Calculated properties

## HfZrO₄ (space group Pc), C substituting for O, O position, neighbour shell 2 Hf + 2 Zr averaging 2.19 Å, spin moment 0 μB at q = +4, 1 μB at q = +3, metastable at q = +4
r2SCAN meta-GGA results
remark: it has rearranged away from the named sites; such barriers missed their lab check, and real ones can be far lower
Marcus barrier for conduction-band electron capture by the +4 charge state: 0.42 eV

## monoclinic HfO₂ (space group P2₁/c), H–W complex (Hᵢ–W_Hf), net magnetization 1 μB (q = 0), 2 μB (q = -1)
DD-r²SCAN results
remark: such barriers missed their lab check, and real ones can be far lower
Marcus barrier for conduction-band electron capture by the 0 charge state: 0.01 eV

## c-In₂O₃, As substituting for O, net spin moment: 0 μB for charge +3, 1 μB for charge +2, metastable defect configuration for charge +3
DD-r²SCAN results
remark: it has rearranged away from the named sites; a lower electronic state was found; one charge is never the lowest (negative U); one vibration describes it poorly; the host also self-traps holes; from an extrapolated curve; such barriers missed their lab check, and real ones can be far lower
E_b (Marcus), hole capture, q = +2: 0.01 eV

## diamond cubic Si (space group Fd-3m), Te on Si's site next to interstitial O, net spin 0 μB at charge +2 and 1 μB at charge +1
r2SCAN meta-GGA results
remark: such barriers missed their lab check, and real ones can be far lower
Marcus barrier for conduction-band electron capture by the +2 charge state: 0.85 eV
classical barrier for hole capture at charge state +1 (configuration-coordinate diagram): 1.23 eV
E_b (Marcus), hole capture, q = +1: 1.44 eV

## wurtzite GaN (space group P63mc), vacancy of Ga next to interstitial F, net spin 0 μB at charge -2 and 1 μB at charge -3
HSE06 hybrid DFT results
remark: a lower electronic state was found; one charge is never the lowest (negative U); other motions may carry the capture; one vibration describes it poorly; from an extrapolated curve; such barriers missed their lab check, and real ones can be far lower
E_b (Marcus), hole capture, q = -3: 0.00 eV

## 3C-SiC (space group F-43m), Zn substituting for Si, net magnetization 2 μB (q = 0), 1 μB (q = -1)
HSE06 hybrid DFT results
remark: the carrier changes its orbital on the way; such barriers missed their lab check, and real ones can be far lower
Marcus barrier for conduction-band electron capture by the 0 charge state: 1.03 eV
E_b (Marcus), hole capture, q = -1: 0.20 eV